{"formula": "tetragonal ScMnPt₂", "sg": "No. 123", "case": "-3.6% biaxial strain in the (001) plane", "xc": "WC", "theoretical band gap Eg [eV]": 0.0}